DFT results

With HSE06, we obtain for RbHgBr3 (rubidium mercury bromide) in C2/c, #15 a calculated least direct gap of 2.39 eV.
Calculations on ScAl3N4 (scandium aluminum nitride) in Amm2, #38 with HSE06 yield a calculated band gap of 4.15 eV.
Calculations on Lu5Ge3 (lutetium germanide) in P63/mcm, #193 with r²SCAN yield a density of 9.97 g/cm³, an energy above competing phases of -65 meV/atom, a cohesive energy of 5.03 eV/atom and a states at Fermi level of 0.43 per eV per atom.
With r²SCAN, we obtain for the (21-30) facet of Hf3Ta2Ge3 (hafnium tantalum germanide) in P63/mcm, #193 a surface energy of 2.30 J/m2.
Calculations on a P dopant on a Se site (P_Se) in 4H-GaSe with the study of a defect (r²SCAN+rVV10, against HSE06's band edges) yield a defect's formation energy in mid-gap, under the growth that favours it of 0.61 eV.
With r²SCAN+rVV10, we obtain for the (01-15) facet of Hg2In2S (mercury indium sulfide) in R-3m, #166 a surface energy of 0.47 J/m2.
With r²SCAN, we obtain for Ag8Ga(BC4N4)7(CN)4 in R3 (no spin) a formation energy of 0.32 eV/atom.
With r²SCAN+rVV10, we obtain for Ge2SiSe6(11-1) surface in C2/c, #15 an ionization potential of 5.78 eV.